Computed values

Compound  Symmetry  Case  Method  Remark  Result
gallium phosphide (GaP)  -  Hg-on-Ga substitution, spin state with total moment 1 μB for defect charge 0 and 0 μB for defect charge -1  HSE06 hybrid DFT  depends on the cell's size; such barriers missed their lab check, and real ones can be far lower  Marcus hole-capture barrier, q = -1 0.04 eV
bixbyite yttrium oxide  -  Sn-on-Y substitution, Y site with 6 O ligands, mean bond length 2.28 Å, net spin moment 0 μB when the charge is +1 and 1 μB when it is 0  DD-r²SCAN  one charge is never the lowest (negative U); the host also self-traps holes; from an extrapolated curve; such barriers missed their lab check, and real ones can be far lower  Marcus hole-capture barrier, q = 0 2.42 eV
silicon (Si)  -  complex formed by the F interstitial and substitutional Pt, net magnetization 0 μB (q = +1), 1 μB (q = 0), metastable geometry for q = +1  HSE06 hybrid DFT  such barriers missed their lab check, and real ones can be far lower  ΔE$_b$ for e⁻ capture (Marcus), initial charge state +1 0.40 eV; Marcus hole-capture barrier, q = 0 0.46 eV
α-alumina  R$\bar{3}$c  complex formed by the H interstitial and a Zn-on-Al substitution, net magnetization 0 μB (q = 0), 1 μB (q = -1), metastable geometry for q = 0  HISS  one charge is never the lowest (negative U); other motions may carry the capture; one vibration describes it poorly; from an extrapolated curve; such barriers missed their lab check, and real ones can be far lower  Marcus hole-capture barrier, q = -1 0.42 eV
rutile tin dioxide  -  S-on-O substitution, spin state with total moment 1 μB for defect charge +5 and 0 μB for defect charge +4  HSE06 hybrid DFT  one charge is never the lowest (negative U); the same atoms are lower as another defect; it has rearranged away from the named sites; an unsure charge correction; such barriers missed their lab check, and real ones can be far lower  ΔE$_b$ for e⁻ capture (Marcus), initial charge state +5 0.08 eV; classical hole-capture energy barrier from the crossing of the configuration-coordinate curves, initial charge +4 0.14 eV; Marcus hole-capture barrier, q = +4 0.12 eV
CaF2  Fm-3m  O on F's site, net spin 1 μB at charge 0 and 0 μB at charge -1  HSE06 hybrid DFT  from an extrapolated curve; such barriers missed their lab check, and real ones can be far lower  ΔE$_b$ for e⁻ capture (Marcus), initial charge state 0 1.32 eV; classical hole-capture energy barrier from the crossing of the configuration-coordinate curves, initial charge -1 0.71 eV; Marcus hole-capture barrier, q = -1 0.61 eV
4H-SiC  P63mc  C on Si's site next to interstitial F, on the hexagonal site of Si, net spin 0 μB at charge +1 and 1 μB at charge 0  DD-r²SCAN  one charge is never the lowest (negative U); such barriers missed their lab check, and real ones can be far lower  ΔE$_b$ for e⁻ capture (Marcus), initial charge state +1 0.35 eV; classical hole-capture energy barrier from the crossing of the configuration-coordinate curves, initial charge 0 0.87 eV; Marcus hole-capture barrier, q = 0 0.64 eV
monoclinic ZrO2  P21/c  As on O's site, on the O site with 3 Zr neighbours at a mean 2.09 Å, net spin 0 μB at charge +1 and 1 μB at charge 0, in a metastable form at charge +1  HISS  it has rearranged away from the named sites; a lower electronic state was found; one charge is never the lowest (negative U); the carrier changes its orbital on the way; the host also self-traps holes; such barriers missed their lab check, and real ones can be far lower  Marcus hole-capture barrier, q = 0 0.92 eV
InGaZnO4  P2/m  Zn on Ga's site next to a vacancy of Ga, with its cations ordered, net spin 3 μB at charge +1 and 2 μB at charge 0, in a metastable form at charge +1  r2SCAN meta-GGA  the same atoms are lower as another defect; one charge would lose its carrier to a band; one vibration describes it poorly; from an extrapolated curve; such barriers missed their lab check, and real ones can be far lower  ΔE$_b$ for e⁻ capture (Marcus), initial charge state +1 1.40 eV; classical hole-capture energy barrier from the crossing of the configuration-coordinate curves, initial charge 0 0.11 eV; Marcus hole-capture barrier, q = 0 0.10 eV
zinc-blende InP  F-43m  Ru on In's site, net spin 0 μB at charge +1 and 1 μB at charge 0  HISS  such barriers missed their lab check, and real ones can be far lower  ΔE$_b$ for e⁻ capture (Marcus), initial charge state +1 0.42 eV; classical hole-capture energy barrier from the crossing of the configuration-coordinate curves, initial charge 0 0.48 eV; Marcus hole-capture barrier, q = 0 0.40 eV
bixbyite In2O3  Ia-3  As on O's site, net spin 0 μB at charge +3 and 1 μB at charge +2, in a metastable form at charge +3  DD-r²SCAN  it has rearranged away from the named sites; a lower electronic state was found; one charge is never the lowest (negative U); one vibration describes it poorly; the host also self-traps holes; from an extrapolated curve; such barriers missed their lab check, and real ones can be far lower  Marcus hole-capture barrier, q = +2 0.01 eV
alpha-quartz silica  P3$_2$21  complex formed by a C-on-Si substitution and an Al-on-Si substitution, spin state with total moment 1 μB for defect charge 0 and 0 μB for defect charge -1  HSE06 hybrid DFT  other motions may carry the capture; the carrier changes its orbital on the way; one vibration describes it poorly; such barriers missed their lab check, and real ones can be far lower  ΔE$_b$ for e⁻ capture (Marcus), initial charge state 0 1.82 eV